Computed values

1. strontium zinc tungstate (P21/c): DFT (r2SCAN) mean on site force constant (Sr) 103 N/m, mean on site force constant (Zn) 131 N/m, mean on site force constant (W) 630 N/m, mean on site force constant (O) 199 N/m
2. SnInRh3Se2 (R-3m): DFT (r2SCAN) formation energy -0.49 eV/atom
3. niobium oxide diiodide (C2), electrons in the conduction band: HSE06 + spin-orbit coupling Seebeck coefficient at 900 K (doping 1e+18 per cm³) -703 μV/K, Seebeck coefficient at 900 K (doping 1e+19 per cm³) -505 μV/K, Seebeck coefficient at 900 K (doping 1e+20 per cm³) -307 μV/K, Seebeck coefficient at 900 K (doping 1e+21 per cm³) -119 μV/K
4. Ba2YInSe5 (Cmc21): r²SCAN and r²SCAN+rVV10 (remark: signs depend on the cell's orientation) ions' part of the Pockels coefficient (r51) 0.32 pm/V, ions' part of the Pockels coefficient (r13) 0.38 pm/V, ions' part of the Pockels coefficient (r23) -0.73 pm/V, ions' part of the Pockels coefficient (r42) -0.62 pm/V, ions' part of the Pockels coefficient (r33) 0.00 pm/V